Computed values

formula  symmetry  system  theory  remark  result
SiGe5N8  Pm, No. 6  (010) in-plane biaxial strain of -2%  DFT-PBEsol  doubtful  direction-averaged hole mass mh (harmonic mean) 1.326 m_0; strain energy per atom 13.38 meV per atom
TaNb2N3  P-6m2, No. 187  (0001)-plane biaxial strain: +2.25%, cell clamped out of plane  LAK  -  DOS within ~0.2 eV of EF 0.045 states/eV per atom
Zn2SnGeO6  R3, No. 146  -  HSE06@PBE  -  computed band gap 3.36 eV
Mo4SSe5Te2  Pm, No. 6  -  PET-OMAD-S+D3(BJ) (machine-learned potential)  -  bulk elastic modulus 69 GPa
Pd3Pt3GeSi2  P-6, No. 174  -  AM05  -  DOS within ~0.2 eV of EF 0.204 states/eV per atom
HgO  P63mc, No. 186  -  MACE-MPA-0 (machine-learned potential)  -  isotropic shear modulus μ (Hill approximation) 7.01 GPa; Young's modulus E in the Hill approximation 20.45 GPa; energy relative to zinc blende -13.00 meV per atom; Poisson's ratio (Voigt–Reuss–Hill average) 0.458; polycrystalline longitudinal elastic wave velocity vl 3.075 km s⁻¹; transverse sound velocity vt of the polycrystalline aggregate 0.853 km s⁻¹
Ga2PAs  P3m1, No. 156  (10-10) in-plane biaxial strain of -3%  DFT-PBE  -  volume per atom 21.6 Å3/atom
L10 NiCu  -  -  DFT-r2SCAN  -  mean Fermi speed 3.237 10⁵ m/s